Calculated properties

We ran r2SCAN meta-GGA on TiTaSi (Fddd, No. 70) and found that its net magnetic moment is 0.00 μB/atom.

We ran r2SCAN meta-GGA on the TiGeSb (112) surface (P4/nmm, No. 129) and found that its surface energy is 1.17 J/m2.

When SmCoAsO (P4/nmm) is calculated with r2SCAN meta-GGA, the formation energy is -1.95 eV/atom.

When KC6O3NH4 (P21/c) is calculated with GW (G₀W₀@r2SCAN), the calculated band gap is 5.27 eV.

When TiMoRe₂ (Fm3̄m, No. 225) is calculated with r2SCAN meta-GGA, the density is 14.23 g/cm³, the energy above competing phases is -30 meV/atom, the cohesive energy is 6.69 eV/atom and the states at Fermi level is 0.32 per eV per atom.

When B2 RuGa (Pm3̄m, No. 221) is calculated with r2SCAN meta-GGA, the density is 10.52 g/cm³, the energy above competing phases is 7 meV/atom, the cohesive energy is 4.88 eV/atom and the states at Fermi level is 0.88 per eV per atom.

We ran r2SCAN meta-GGA on NiRh₃ (I4/mmm, No. 139) and found that its shear modulus is 132 GPa and its Young's modulus is 339 GPa.

When MgPd₈ (I4/mmm, No. 139) is calculated with r2SCAN meta-GGA, the net magnetic moment is 0.00 μB/atom.

When the Rb₃AsS₃ (100) surface (P2₁3, No. 198) is calculated with r2SCAN meta-GGA, the surface energy is 0.21 J/m2.

When the Sc₂Pt (201) surface (Pnma, No. 62) is calculated with r2SCAN meta-GGA, the work function is 3.08 eV.

When Ca₂As (I4/mmm, No. 139) is calculated with r2SCAN meta-GGA, the net magnetic moment is 0.00 μB/atom.

When Cu2GaAlS4 (I-4) is calculated with HSE06 with spin-orbit coupling, the excess of the least direct gap over the band gap by HSE06 with spin-orbit coupling is 0.00 eV and the narrowing of HSE06's band gap by spin-orbit coupling is 0.01 eV.

We ran r2SCAN+rVV10 on BaYCuTe₃ (Cmcm, No. 63) and found that its net magnetic moment is 0.00 μB/atom.

When the (0001) surface of Zr5NiSb3 (P63/mcm) (no spin) is calculated with r2SCAN meta-GGA, the surface energy is 1.42 J/m2.

We ran HSE06 hybrid DFT on CuCd₂GaTe₄ (I4̄2m, No. 121) and found that its volume is 31.4 Å³/atom.

When the (001) surface of K2MoS4 (Pnma) is calculated with r2SCAN+rVV10, the surface energy is 0.20 J/m2.

When ThFe₃Al₂ (Cmmm, No. 65) is calculated with r2SCAN+DMFT at 600 K with a fixed double counting, the magnetic ions' share of the states at the poorer edge of the gap by DMFT, taken as 0 if there is no gap or a wide band sets it is 0.00 %.

We ran r2SCAN meta-GGA on MnPt₄Cu₃ (R3̄m, No. 166) and found that its net magnetic moment is 0.00 μB/atom.

We ran r2SCAN+rVV10 on Na₂PtTe₂ (Cmc2₁, No. 36) (remark: the crystal is unstable) and found that its energy given off on taking up O2 is 4.74 eV per molecule.

When the Sc₃Mn₄Ge₄ (011) surface (Immm, No. 71) is calculated with r2SCAN meta-GGA, the surface energy is 1.30 J/m2.

We ran r2SCAN+rVV10 on the HgCd₂Te₂Se (110) surface (Cmc2₁, No. 36) and found that its surface energy is 0.29 J/m2.

When CoRu₃ (P6̄m2, No. 187) is calculated with r2SCAN meta-GGA, the bulk modulus is 291 GPa.

We ran a fit to the RPA's screening (on r2SCAN's bands) on stannite Cu₂ZnSiTe₄ and found that its inverse range of the screening is 1.19 Å⁻¹.

We ran r2SCAN meta-GGA on Sr₂(CN₂)Cl₂ (C2/m, No. 12) and found that its density is 3.20 g/cm³, its energy above competing phases is -38 meV/atom and its cohesive energy is 5.16 eV/atom.